Simulation summary

ordered PbHf0.5Ti0.5O3 (P4mm) was studied in PBEsol, where its longitudinal acoustic velocity (polycrystalline average) equals 4.633 km/s, its speed of sound (shear waves, polycrystal) equals 2.345 km/s and its Θ_D (elastic) equals 330.5 K.
MoSnS4 (P2/m) was studied in LDA (remark: doubtful: it includes the strain energy of another functional's geometry), where its formation enthalpy equals -0.56 eV atom⁻¹.
A 2D form of CrTe2 was studied in revPBE, where its net spin moment equals 0.81 Bohr magnetons per atom.
TiTa2NbCo8 (R3m) (+1.6% [0001] uniaxial strain) was studied in MACE-MPA-0 (machine-learned potential), where its strain energy per atom equals 2.161 meV/atom and its stress along the uniaxial loading direction (positive for tension) equals 3.406 GPa.
ordered MgSn0.5Si0.5N2 (I-4) (ε_biax = -2% in the (001) plane) was studied in PBEsol, where its strain perpendicular to the (001) plane equals 2.702 %.
Within SevenNet-l3i5 (machine-learned potential), Ti2MnRu (P4/mmm) is found to have a B_0 of 177 GPa.
Within GW (G0W0 from PBE), MoSeTe (P-6m2) is found to have a theoretical band-gap energy of 1.01 eV.
Within PBEsol, Laves phase KBi2 is found to have an atomic volume of 35.2 Å³ per atom.
Within PET-MAD-S 1.6 (machine-learned potential), Cd5HgSe2Te4 (P3m1) is found to have a VRH shear modulus G of 10.69 GPa, a VRH Young's modulus of 29.45 GPa, a C11 of 54.95 GPa, a C12 of 34.36 GPa, a C13 of 28.67 GPa and a C33 of 69.21 GPa.
Within PBE, ordered Hf0.5Zr0.25Ti0.25O2 (P-42m) (+1.6% [100] uniaxial strain) is found to have a unit cell dimension c of 5.069 Å, a mass density of 7.838 g cm⁻³, an average nearest-neighbor distance of 2.001 Å, a shortest bond length from Zr to its first coordination sphere of 2.104 Å, a distance from Zr to its farthest first-shell neighbor of 2.366 Å and a ⟨ε_⊥⟩ of -0.461 %.
CuBi (Fm-3m) was studied in PBEsol, where its lattice constant a equals 5.523 Å, its mass density equals 10.74 g cm⁻³ and its average nearest-neighbor distance equals 2.761 Å.
Within MACE-MPA-0 (machine-learned potential), BaCaZrTiO6 (F-43m) (remark: without LO-TO splitting) is found to have a highest phonon wavenumber at q = 0 (without LO–TO splitting) of 793 1/cm.